DFT (PBE) run on lithium disilicate [I4_1/a, tetragonal] (remark: doubtful: it includes the strain energy of another functional's geometry) finished: formation energy = -2.56 eV per atom [observed: Li2Si2O5 (phase not stated): formation enthalpy = -586.8 kcal/mol (single crystal, 298 K)]
PBE+U run on Ba2 Mn1 O6 Ru1 [C2/m, monoclinic] finished: formation energy = -2.39 eV per atom
r²SCAN+SOC run on Hf3Al3C5 [P63/mmc] finished: formation energy = -0.76 eV per atom
DFT (PBEsol) run on Cs1 I4 In1 [Cmmm, orthorhombic] finished: formation energy = -0.96 eV per atom